Simulation summary

DFT (PBEsol) predicts that Fe2Co4ZnSi [P4/mmm, #123] (1:1 superlattice) has a magnetization M of 1.24 Bohr magnetons per atom.